DFT results

compound	case	theory	remark	binding energy against the free atom (positive if bound) [eV]
single Al adatom on β-Si3N4(10-10) with 4.5 NH2 and 4.5 NH per nm²	unreacted with the surface	HSE06+D3(BJ)//r2SCAN+rVV10	the same calculation in r2SCAN+rVV10 missed its lab check; may include a change of the surface itself	1.34